Computed values

Crystal	System	Method	Remark	Initial-state ΔBE(Zn 1s) vs. the Zn mean in the defect-free film [eV]	Initial-state zinc 1s core-electron binding energy minus that of the same atom without the defect [eV]
am-InGaZnO$_4$	Zn atom (bonded to 3 O; to 4 O without the defect; 2.55 Å from the defect) at an O vacancy holding two H (charge +2; as one H on metal and a hydroxyl; the missing O was bonded to 2 Ga and 1 Zn; nearest metals Ga at 1.8 Å, Ga at 1.9 Å, Zn at 2.5 Å, Zn at 3.9 Å and Ga at 3.9 Å)	DFT (r2SCAN)	not checked against measurements; a learned potential made the glass; without the cell's charged background, about 0.2 eV higher per unit of positive charge; with the core hole its sign may differ	1.20	0.85